DFT results

formula & space group & case & functional & remark & result \\
\hline
monoclinic ZrO2 & P21/c & Al on Zr's site next to Ga on Zr's site, in its lowest form at each charge & DD-r²SCAN & not checked against measurements & relaxation volume at charge -2, Fermi level at the top of the valence band -2.0 Å3; defect relaxation volume in charge state -2 at E$_F$ = E$_{CBM}$ -2.6 Å3; rate of change of the formation energy with equibiaxial tensile strain in (001), charge -2, Fermi level at the top of the valence band 220 meV/%; formation energy strain slope, uniaxial tension ∥ [100], q = -2, E$_F$ − E$_{VBM}$ = 0 -48 meV/% \\
diamond cubic silicon & - & substitutional bismuth impurity next to nitrogen in an interstitial position ($\mathrm{Bi_{Si}}$–$\mathrm{N_{i}}$), ground-state configuration in each charge state & HSE06 hybrid DFT & - & relaxation volume at charge +1, Fermi level at the top of the valence band 21.9 Å3; defect relaxation volume in charge state +1 at E$_F$ = E$_{CBM}$ 19.1 Å3; lowest (most negative or least positive) strain derivative of the formation energy among defect orientations, (001) biaxial tension, charge state +1, Fermi level at the valence band maximum -237 meV/%; biaxial strain coefficient of the defect formation energy ((001) plane, tensile positive), highest value over all orientations, charge state +1, Fermi energy at the valence-band edge -32 meV/%; lowest slope of formation energy vs. tensile strain among defect orientations, uniaxial stress along [110], charge +1, Fermi level at the valence band maximum -130 meV/%; maximum strain derivative of the defect formation energy over orientations, uniaxial tension along [110], charge state +1, Fermi level at the VBM 24 meV/% \\
bixbyite indium oxide & - & zirconium-for-indium substitution next to fluorine in an interstitial position ($\mathrm{Zr_{In}}$–$\mathrm{F_{i}}$), ground-state configuration in each charge state & DD-r²SCAN & not checked against measurements & relaxation volume ΔV$_{rel}$ of the 0 charge state 5.3 Å3; lowest (most negative or least positive) strain derivative of the formation energy among defect orientations, (001) biaxial tension, q = 0 -66 meV/%; maximum dE_f/dε over defect orientations for biaxial tensile strain in the (001) plane, charge state 0 -57 meV/%; minimum ∂E$_{form}$/∂ε over orientations, uniaxial tension along [110] with lateral relaxation, charge state 0 -42 meV/%; rate of change of the formation energy with uniaxial-stress tensile strain along [110], q = 0, highest value over orientations -1 meV/% \\
zinc-blende gallium phosphide & - & helium in an interstitial position ($\mathrm{He_{i}}$), at the energy minimum of the migration path & HSE06 hybrid DFT & not checked against measurements & relaxation volume ΔV$_{rel}$ of the 0 charge state 4.2 Å3 \\
4H-silicon carbide & #186 & carbon on the silicon site next to carbon on the silicon site ($\mathrm{C_{Si}}$–$\mathrm{C_{Si}}$), ground-state configuration in each charge state & DD-r²SCAN & not checked against measurements & relaxation volume at charge +1, Fermi level at the top of the valence band -15.3 Å3; defect relaxation volume in charge state +1 at E$_F$ = E$_{CBM}$ -14.8 Å3; rate of change of the formation energy with equibiaxial tensile strain in (001), charge +1, Fermi level at the top of the valence band 319 meV/%; lowest slope of formation energy vs. tensile strain among defect orientations, uniaxial stress along [100], charge +1, Fermi level at the valence band maximum 61 meV/%; maximum strain derivative of the defect formation energy over orientations, uniaxial tension along [100], charge state +1, Fermi level at the VBM 211 meV/% \\
beta-Si3N4 & P63/m & Mg on Si's site next to Ti on Si's site, in its lowest form at each charge & DD-r²SCAN & not checked against measurements & relaxation volume at charge -2, Fermi level at the top of the valence band 16.7 Å3; defect relaxation volume in charge state -2 at E$_F$ = E$_{CBM}$ 12.2 Å3; rate of change of the formation energy with equibiaxial tensile strain in (001), charge -2, Fermi level at the top of the valence band -324 meV/%; lowest slope of formation energy vs. tensile strain among defect orientations, uniaxial stress along [100], charge -2, Fermi level at the valence band maximum -115 meV/%; maximum strain derivative of the defect formation energy over orientations, uniaxial tension along [100], charge state -2, Fermi level at the VBM -65 meV/% \\
monoclinic hafnium oxide & #14 & magnesium-for-hafnium substitution next to a tantalum-for-hafnium substitution ($\mathrm{Mg_{Hf}}$–$\mathrm{Ta_{Hf}}$), ground-state configuration in each charge state & DD-r²SCAN & not checked against measurements & relaxation volume at charge -2, Fermi level at the top of the valence band 1.7 Å3; defect relaxation volume in charge state -2 at E$_F$ = E$_{CBM}$ -0.8 Å3 \\
zinc-blende InP & F-43m & Be on In's site next to P on In's site, in its lowest form at each charge & DD-r²SCAN & - & relaxation volume at charge -1, Fermi level at the top of the valence band -32.5 Å3; defect relaxation volume in charge state -1 at E$_F$ = E$_{CBM}$ -46.6 Å3; lowest (most negative or least positive) strain derivative of the formation energy among defect orientations, (001) biaxial tension, charge state -1, Fermi level at the valence band maximum 94 meV/%; biaxial strain coefficient of the defect formation energy ((001) plane, tensile positive), highest value over all orientations, charge state -1, Fermi energy at the valence-band edge 150 meV/%; lowest slope of formation energy vs. tensile strain among defect orientations, uniaxial stress along [110], charge -1, Fermi level at the valence band maximum -26 meV/%; maximum strain derivative of the defect formation energy over orientations, uniaxial tension along [110], charge state -1, Fermi level at the VBM 123 meV/% \\
alpha-quartz silica & #154 & tin-for-silicon substitution next to a zirconium-for-silicon substitution ($\mathrm{Sn_{Si}}$–$\mathrm{Zr_{Si}}$), ground-state configuration in each charge state & DD-r²SCAN & not checked against measurements & relaxation volume at charge +1, Fermi level at the top of the valence band 15.0 Å3; defect relaxation volume in charge state +1 at E$_F$ = E$_{CBM}$ 35.7 Å3 \\
alpha-alumina & #167 & carbon-for-oxygen substitution next to a gallium-for-aluminum substitution ($\mathrm{C_{O}}$–$\mathrm{Ga_{Al}}$), ground-state configuration in each charge state & HSE06 hybrid DFT & not checked against measurements & relaxation volume ΔV$_{rel}$ of the 0 charge state 8.2 Å3 \\
α-calcium fluoride & - & lanthanum-for-calcium substitution next to a lanthanum-for-calcium substitution ($\mathrm{La_{Ca}}$–$\mathrm{La_{Ca}}$), ground-state configuration in each charge state & DD-r²SCAN & the spin is unsure; not checked against measurements & relaxation volume ΔV$_{rel}$ of the 0 charge state 24.0 Å3 \\
orthorhombic ZrSi$_2$ (zirconium disilicide) & #63 & argon in an interstitial position ($\mathrm{Ar_{i}}$), most stable configuration, Ar on the site of a displaced Si atom, 2 Zr and 7 Si neighboring Ar, host Si left off lattice positions & r2SCAN meta-GGA & rough, from a coarse k-mesh & defect relaxation volume 27.4 Å3 \\
hexagonal TaSi$_2$ (tantalum disilicide) & #180 & interstitial carbon ($\mathrm{C_{i}}$) diffusion, highest saddle point along the three-dimensional migration path, C adjacent to 2 Si and 2 Ta & r2SCAN meta-GGA & rough, from a coarse k-mesh & defect relaxation volume 12.3 Å3 \\
cubic W (tungsten) & #229 & tantalum-vacancy complex ($\mathrm{Ta_{W}}$–$\mathrm{V_{W}}$), at the energy minimum of the migration path & r2SCAN meta-GGA & the same calculation in PBEsol missed its lab check & defect relaxation volume -3.8 Å3 \\
Ni2Al3 & P-3m1 & He migration by the interstitial mechanism, at the highest saddle for diffusion within the (001) plane, He next to 2 Al and 2 Ni, host Al displaced off the lattice sites & r2SCAN meta-GGA & rough, from a coarse k-mesh & defect relaxation volume 9.5 Å3 \\
zinc-blende gallium antimonide & - & gallium-site vacancy ($\mathrm{V_{Ga}}$), ground-state configuration in each charge state & DD-r²SCAN & not checked against measurements & relaxation volume at charge -3, Fermi level at the top of the valence band -19.6 Å3; defect relaxation volume in charge state -3 at E$_F$ = E$_{CBM}$ -89.3 Å3; rate of change of the formation energy with equibiaxial tensile strain in (001), charge -3, Fermi level at the top of the valence band 77 meV/%; formation energy strain slope, uniaxial tension ∥ [110], q = -3, E$_F$ − E$_{VBM}$ = 0 38 meV/% \\